According to PW91, ordered ScIn₀.₅Ga₀.₅O₃ in R3 (+1.5% biaxial strain in the (0001) plane) has a mean atomic volume of 12.0 A^3/atom. At the RPBE level, PbAl₂ZrO₆ in R32 shows a theoretical E_gap of 2.18 eV. According to GGA-PBEsol, ordered Sn₀.₂₅Ge₀.₅Si₀.₂₅O₂ in Cmmm has a hole effective mass (harmonic mean over directions) of 1.380 m_0, a Voigt–Reuss–Hill shear modulus of 130.2 GPa, an E_VRH of 328.4 GPa, a Poisson's ratio ν_H in the Hill approximation of 0.261 and a longitudinal wave speed c_L in a polycrystal of 8.188 km/s. According to DFT-LDA, Zr2CN in R-3m has a Fermi velocity averaged over the Fermi surface of 8.354 10⁵ m/s and an energy difference ΔE with respect to the Fmmm phase of 2.16 meV per atom. According to DFT-LDA, PbCd4S4Se in I-4m2 (+3% biaxial strain in the (100) plane) has a hole effective mass (harmonic mean over directions) of 1.367 m_0, a total energy per atom referenced to zero strain of 11.67 meV per atom and a direction-averaged in-plane stress σ_ip (positive for tension) of 2.482 GPa. At the HSE06@PBE level, Zn2AsI in R3m (at 2 GPa) shows a theoretical smallest valence-to-conduction band gap at the same k-point of 1.193 eV. According to GGA-PBEsol, Mn₂ZnS₃ in Immm (+1.5% uniaxial strain along [001]) (remark: not the ground state) has a mean atomic volume of 15.6 A^3/atom. At the revPBE level, NiV₂S₄ in C2/m shows a formation energy of -0.76 eV atom⁻¹.